DFT results

Task: estimate the r2SCAN result for a Ga atom (bonded to 4 O; 2.22 Å from the defect) at interstitial H (charge -1; as a hydroxyl; nearest metals Ga at 2.2 Å, Ga at 2.4 Å, In at 2.7 Å, In at 3.0 Å and Ga at 3.2 Å) in a-InGaO (In:Ga = 1:5) (remark: not checked against measurements; a learned potential made the glass; metals trap two of the electrons, and in HSE06 such forms are almost never as stable as charge +1; includes a lasting rearrangement of the glass; without the cell's charged background, about 0.2 eV higher per unit of positive charge; with the core hole its sign may differ).
Answer: initial-state Ga 1s core-level binding energy shift relative to the Ga average in the defect-free film 0.19 eV and initial-state contribution to the Ga 1s binding energy shift, referenced to the same atom with no defect present -0.16 eV

Q: What does r2SCAN give for a Ga atom (bonded to 4 O; 3.63 Å from the defect) at an O vacancy (charge 0; the missing O was bonded to 1 In and 2 Zn; nearest metals Zn at 1.8 Å, In at 1.8 Å, Zn at 1.8 Å, In at 3.4 Å and In at 3.4 Å) in amorphous In-Ga-Zn-O (In:Ga:Zn = 1:3:2) (remark: not checked against measurements; a learned potential made the glass; with the core hole its sign may differ)?
A: The initial-state Ga 1s core-level binding energy shift relative to the Ga average in the defect-free film is -0.06 eV and the initial-state contribution to the Ga 1s binding energy shift, referenced to the same atom with no defect present is 0.08 eV.

Task: estimate the r2SCAN result for a Ga atom (bonded to 4 O; 3.43 Å from the defect) at interstitial H (charge +1; as a hydroxyl; nearest metals Ga at 2.3 Å, Zn at 2.4 Å, Zn at 2.8 Å, Ga at 3.0 Å and Ga at 3.3 Å) in a-GaZnO (Ga:Zn = 5:1) (remark: not checked against measurements; a learned potential made the glass; without the cell's charged background, about 0.2 eV higher per unit of positive charge; with the core hole its sign may differ).
Answer: initial-state Ga 1s core-level binding energy shift relative to the Ga average in the defect-free film 0.14 eV and initial-state contribution to the Ga 1s binding energy shift, referenced to the same atom with no defect present 0.07 eV

Q: What does r2SCAN give for a Ga atom (bonded to 6 O; 3.61 Å from the defect) at interstitial H (charge -1; as a hydroxyl; nearest metals Ga at 2.5 Å, Ga at 2.6 Å, In at 2.8 Å, Ga at 2.8 Å and Ga at 3.6 Å) in amorphous In-Ga-Zn-O (In:Ga:Zn = 1:4:1) (remark: not checked against measurements; a learned potential made the glass; metals trap two of the electrons, and in HSE06 such forms are almost never as stable as charge +1; without the cell's charged background, about 0.2 eV higher per unit of positive charge; with the core hole its sign may differ)?
A: The initial-state Ga 1s core-level binding energy shift relative to the Ga average in the defect-free film is -0.26 eV and the initial-state contribution to the Ga 1s binding energy shift, referenced to the same atom with no defect present is -0.21 eV.

Q: What does r2SCAN give for a Ga atom (with a share of the trapped electrons; neighbours O at 1.86, 1.90 and 1.95 Å; nearest metal Zn at 2.40 Å; 4.0 Å from the defect) at interstitial H (charge -1; as a hydroxyl; nearest metals Zn at 2.4 Å, Ga at 2.4 Å, Zn at 2.4 Å, Zn at 2.6 Å and Ga at 3.2 Å) in a-GaZnO (Ga:Zn = 1:1) (remark: not checked against measurements; a learned potential made the glass; metals trap two of the electrons; includes a lasting rearrangement of the glass; without the cell's charged background, about 0.2 eV higher per unit of positive charge; with the core hole its sign may differ)?
A: The initial-state Ga 1s core-level binding energy shift relative to the Ga average in the defect-free film is -0.21 eV and the initial-state contribution to the Ga 1s binding energy shift, referenced to the same atom with no defect present is -0.64 eV.

Task: estimate the r2SCAN result for a Ga atom (bonded to 3 O and 1 H; to 4 O without the defect; 1.74 Å from the defect) at an O vacancy holding one H (charge +1; as H on metal; the missing O was bonded to 2 Ga and 1 Zn; nearest metals Ga at 1.9 Å, Ga at 2.0 Å, Zn at 2.6 Å, Zn at 3.0 Å and Zn at 3.4 Å) in amorphous Ga-Zn oxide (Ga:Zn = 1:5) (remark: not checked against measurements; a learned potential made the glass; without the cell's charged background, about 0.2 eV higher per unit of positive charge; with the core hole its sign may differ).
Answer: initial-state Ga 1s core-level binding energy shift relative to the Ga average in the defect-free film 0.86 eV and initial-state contribution to the Ga 1s binding energy shift, referenced to the same atom with no defect present 0.67 eV

Q: What does r2SCAN give for a Ga atom (bonded to 4 O; 2.54 Å from the defect) at interstitial H (charge -1; as a hydroxyl; nearest metals Zn at 2.4 Å, Zn at 2.5 Å, Zn at 2.5 Å, Ga at 2.5 Å and Zn at 2.9 Å) in amorphous In-Ga-Zn-O (In:Ga:Zn = 1:1:2) (remark: not checked against measurements; a learned potential made the glass; it may ionize in a larger cell; metals trap two of the electrons, and in HSE06 such forms are almost never as stable as charge +1; without the cell's charged background, about 0.2 eV higher per unit of positive charge; with the core hole its sign may differ)?
A: The initial-state Ga 1s core-level binding energy shift relative to the Ga average in the defect-free film is -0.05 eV and the initial-state contribution to the Ga 1s binding energy shift, referenced to the same atom with no defect present is 0.22 eV.

Task: estimate the r2SCAN result for a Ga atom (bonded to 4 O; 2.55 Å from the defect) at interstitial H (charge -1; as a hydroxyl; nearest metals Zn at 2.3 Å, Ga at 2.5 Å, In at 2.7 Å, In at 3.0 Å and Ga at 3.1 Å) in amorphous In-Ga-Zn oxide (In:Ga:Zn = 2:3:1) (remark: not checked against measurements; a learned potential made the glass; it may ionize in a larger cell; metals trap two of the electrons, and in HSE06 such forms are almost never as stable as charge +1; includes a lasting rearrangement of the glass; without the cell's charged background, about 0.2 eV higher per unit of positive charge; with the core hole its sign may differ).
Answer: initial-state Ga 1s core-level binding energy shift relative to the Ga average in the defect-free film 0.14 eV and initial-state contribution to the Ga 1s binding energy shift, referenced to the same atom with no defect present -0.09 eV

Task: estimate the r2SCAN result for a Ga atom (bonded to 4 O; 2.81 Å from the defect) at an O vacancy holding two H (charge 0; as two H on metals; the missing O was bonded to 2 Ga and 1 Zn; nearest metals Ga at 1.7 Å, Zn at 1.8 Å, Ga at 2.1 Å, Ga at 3.0 Å and Ga at 3.3 Å) in a-GaZnO (Ga:Zn = 2:1) (remark: not checked against measurements; a learned potential made the glass; with the core hole its sign may differ).
Answer: initial-state Ga 1s core-level binding energy shift relative to the Ga average in the defect-free film 0.36 eV and initial-state contribution to the Ga 1s binding energy shift, referenced to the same atom with no defect present -0.04 eV

Task: estimate the r2SCAN result for a Ga atom (bonded to 4 O; to 5 O without the defect; 3.58 Å from the defect) at interstitial H (charge -1; as H on metal; nearest metals In at 1.8 Å, Zn at 2.2 Å, In at 2.8 Å, In at 3.2 Å and In at 3.2 Å) in amorphous In-Ga-Zn-O (In:Ga:Zn = 10:1:1) (remark: not checked against measurements; a learned potential made the glass; usually not the lowest form at this charge; includes a lasting rearrangement of the glass; without the cell's charged background, about 0.2 eV higher per unit of positive charge; with the core hole its sign may differ).
Answer: initial-state Ga 1s core-level binding energy shift relative to the Ga average in the defect-free film -0.63 eV and initial-state contribution to the Ga 1s binding energy shift, referenced to the same atom with no defect present -0.25 eV

Task: estimate the r2SCAN result for a Ga atom (bonded to 4 O; to 5 O without the defect; 2.07 Å from the defect) at an O vacancy (charge +2; the missing O was bonded to 1 In, 1 Ga and 2 Zn; nearest metals Ga at 2.1 Å, Zn at 2.4 Å, In at 2.6 Å, Zn at 2.8 Å and In at 3.1 Å) in amorphous In-Ga-Zn-O (In:Ga:Zn = 2:1:2) (remark: not checked against measurements; a learned potential made the glass; includes a lasting rearrangement of the glass; without the cell's charged background, about 0.2 eV higher per unit of positive charge; with the core hole its sign may differ).
Answer: initial-state Ga 1s core-level binding energy shift relative to the Ga average in the defect-free film 0.46 eV and initial-state contribution to the Ga 1s binding energy shift, referenced to the same atom with no defect present 0.39 eV

Q: What does r2SCAN give for a Ga atom (bonded to 4 O; 2.54 Å from the defect) at interstitial H (charge -1; as H on metal; nearest metals In at 1.8 Å, In at 2.3 Å, Ga at 2.5 Å, In at 3.2 Å and Ga at 3.5 Å) in a-InGaO (In:Ga = 2:1) (remark: not checked against measurements; a learned potential made the glass; usually not the lowest form at this charge; without the cell's charged background, about 0.2 eV higher per unit of positive charge; with the core hole its sign may differ)?
A: The initial-state Ga 1s core-level binding energy shift relative to the Ga average in the defect-free film is -0.31 eV and the initial-state contribution to the Ga 1s binding energy shift, referenced to the same atom with no defect present is 0.06 eV.

Task: estimate the r2SCAN result for a Ga atom (bonded to 4 O; 2.57 Å from the defect) at interstitial H (charge +1; as a hydroxyl; nearest metals Ga at 2.4 Å, Ga at 2.4 Å, Ga at 2.5 Å, Ga at 2.5 Å and Ga at 2.6 Å) in amorphous-phase Ga2O3 (remark: not checked against measurements; a learned potential made the glass; without the cell's charged background, about 0.2 eV higher per unit of positive charge; with the core hole its sign may differ).
Answer: initial-state Ga 1s core-level binding energy shift relative to the Ga average in the defect-free film -0.01 eV and initial-state contribution to the Ga 1s binding energy shift, referenced to the same atom with no defect present 0.28 eV

Q: What does r2SCAN give for a Ga atom (bonded to 4 O; 3.29 Å from the defect) at interstitial H (charge -1; as a hydroxyl; nearest metals Ga at 2.4 Å, Ga at 2.5 Å, In at 2.6 Å, In at 2.9 Å and Ga at 3.3 Å) in amorphous In-Ga-Zn-O (In:Ga:Zn = 3:2:1) (remark: not checked against measurements; a learned potential made the glass; metals trap two of the electrons, and in HSE06 such forms are almost never as stable as charge +1; without the cell's charged background, about 0.2 eV higher per unit of positive charge; with the core hole its sign may differ)?
A: The initial-state Ga 1s core-level binding energy shift relative to the Ga average in the defect-free film is 0.23 eV and the initial-state contribution to the Ga 1s binding energy shift, referenced to the same atom with no defect present is 0.11 eV.

Task: estimate the r2SCAN result for a Ga atom (bonded to 4 O; 3.77 Å from the defect) at interstitial H (charge +1; as a hydroxyl; nearest metals Zn at 2.6 Å, In at 2.6 Å, In at 2.7 Å, Zn at 2.9 Å and Ga at 3.2 Å) in amorphous InGaZnO4 cooled from the melt at 270 K/ps (remark: not checked against measurements; a learned potential made the glass; includes a lasting rearrangement of the glass; without the cell's charged background, about 0.2 eV higher per unit of positive charge; with the core hole its sign may differ).
Answer: initial-state Ga 1s core-level binding energy shift relative to the Ga average in the defect-free film -0.40 eV and initial-state contribution to the Ga 1s binding energy shift, referenced to the same atom with no defect present -0.21 eV

Q: What does r2SCAN give for a Ga atom (bonded to 4 O; 2.75 Å from the defect) at interstitial H (charge -1; as H on metal; nearest metals Ga at 1.6 Å, Zn at 2.6 Å, Ga at 2.8 Å, Zn at 2.9 Å and In at 3.0 Å) in amorphous In-Ga-Zn-O (In:Ga:Zn = 1:2:1) (remark: not checked against measurements; a learned potential made the glass; usually not the lowest form at this charge; includes a lasting rearrangement of the glass; without the cell's charged background, about 0.2 eV higher per unit of positive charge; with the core hole its sign may differ)?
A: The initial-state Ga 1s core-level binding energy shift relative to the Ga average in the defect-free film is -0.19 eV and the initial-state contribution to the Ga 1s binding energy shift, referenced to the same atom with no defect present is -0.03 eV.

Task: estimate the r2SCAN result for a Ga atom (bonded to 4 O; 3.95 Å from the defect) at an O vacancy holding two H (charge +2; as one H on metal and a hydroxyl; the missing O was bonded to 1 In and 2 Zn; nearest metals Zn at 1.9 Å, Zn at 2.0 Å, In at 2.1 Å, In at 3.3 Å and Ga at 3.4 Å) in amorphous In-Ga-Zn oxide (In:Ga:Zn = 3:1:2) (remark: not checked against measurements; a learned potential made the glass; without the cell's charged background, about 0.2 eV higher per unit of positive charge; with the core hole its sign may differ).
Answer: initial-state Ga 1s core-level binding energy shift relative to the Ga average in the defect-free film 0.21 eV and initial-state contribution to the Ga 1s binding energy shift, referenced to the same atom with no defect present 0.10 eV